crystalline RhTa in contact with hafnium oxide, interfacial oxygen 4.5 nm⁻² was studied in r²SCAN (remark: a learned potential made the glass; this method failed its lab check), where its effective metal work function equals 4.498 eV.
Within r²SCAN, Cd3Si in contact with zirconia (remark: a learned potential made the glass; this method failed a lab check: effective work function on HfO₂) is found to have an effective metal work function of 3.955 eV.
crystalline PtW in contact with hafnium oxide, interfacial oxygen 7 nm⁻² was studied in r²SCAN (remark: a learned potential made the glass; this method failed its lab check), where its effective metal work function equals 5.510 eV.
Within r²SCAN, crystalline HfTiC2 in contact with alumina (remark: a learned potential made the glass; this method failed its lab check) is found to have an effective metal work function of 4.514 eV.
largely disordered AgZr on amorphous ZrO2 with 4.5 O/nm² between them was studied in r²SCAN (remark: a learned potential made the glass; this method failed its lab check), where its effective metal work function equals 3.540 eV.
crystalline W3TaN4 on amorphous Al2O3 with 7 O/nm² between them was studied in r²SCAN (remark: a learned potential made the glass; this method failed its lab check), where its effective metal work function equals 5.437 eV.
Co3Tc on amorphous SiO2 was studied in r²SCAN (remark: a learned potential made the glass), where its effective metal work function equals 4.218 eV, its Φ_m of the separated electrode equals 4.415 eV and its work of separation W_sep without relaxation equals 0.824 J m⁻².
crystalline W3V in contact with zirconia was studied in r²SCAN (remark: a learned potential made the glass; this method failed its lab check), where its effective metal work function equals 4.091 eV.
crystalline AlMo on amorphous ZrO2 with 2 O/nm² between them was studied in r²SCAN (remark: a learned potential made the glass; this method failed its lab check), where its effective metal work function equals 3.657 eV.
Within r²SCAN, crystalline Ta3Mo on amorphous Al2O3 with 7 O/nm² between them (remark: a learned potential made the glass; this method failed its lab check) is found to have an effective metal work function of 4.279 eV.
crystalline NbZrN2 in contact with zirconia, interfacial oxygen 4.5 nm⁻² was studied in r²SCAN (remark: a learned potential made the glass; this method failed its lab check), where its effective metal work function equals 4.273 eV.
Ta3Cr in contact with alumina was studied in r²SCAN (remark: a learned potential made the glass; this method failed a lab check: effective work function on HfO₂), where its effective metal work function equals 3.750 eV.
Within r²SCAN, crystalline MoTaN2 in contact with zirconia, interfacial oxygen 4.5 nm⁻² (remark: a learned potential made the glass; this method failed its lab check) is found to have an effective metal work function of 4.687 eV.
Within r²SCAN, crystalline Zr3TiC4 on amorphous ZrO2 with 7 O/nm² between them (remark: a learned potential made the glass; this method failed its lab check) is found to have an effective metal work function of 3.646 eV.
Ni3Hf in contact with silica was studied in r²SCAN (remark: a learned potential made the glass), where its effective metal work function equals 4.176 eV, its Φ_m of the separated electrode equals 4.136 eV and its work of separation W_sep without relaxation equals 1.256 J m⁻².
Within r²SCAN, InOs in contact with zirconia (remark: a learned potential made the glass; this method failed a lab check: effective work function on HfO₂) is found to have an effective metal work function of 3.983 eV.
Sr3Sb in contact with silica was studied in r²SCAN (remark: a learned potential made the glass), where its effective metal work function equals 2.783 eV and its Φ_m of the separated electrode equals 2.546 eV.
Within r²SCAN, largely disordered cadmium in contact with hafnium oxide, interfacial oxygen 7 nm⁻² (remark: a learned potential made the glass; this method failed its lab check) is found to have an effective metal work function of 5.027 eV.
Within r²SCAN, V3Ba in contact with silica (remark: a learned potential made the glass) is found to have an effective metal work function of 2.690 eV and a Φ_m of the separated electrode of 2.234 eV.
crystalline Ti3Mo on amorphous Al2O3 was studied in r²SCAN (remark: a learned potential made the glass; this method failed its lab check), where its effective metal work function equals 3.509 eV.
crystalline W3Pt in contact with alumina, interfacial oxygen 2 nm⁻² was studied in r²SCAN (remark: a learned potential made the glass; this method failed its lab check), where its effective metal work function equals 4.475 eV.
Within r²SCAN, crystalline Ti3Ta in contact with zirconia (remark: a learned potential made the glass; this method failed its lab check) is found to have an effective metal work function of 3.541 eV.
Within r²SCAN, Ba3Ni in contact with silica (remark: a learned potential made the glass) is found to have an effective metal work function of 2.696 eV and a Φ_m of the separated electrode of 2.268 eV.
Within r²SCAN, crystalline WZrN2 in contact with zirconia, interfacial oxygen 4.5 nm⁻² (remark: a learned potential made the glass; this method failed its lab check) is found to have an effective metal work function of 4.043 eV.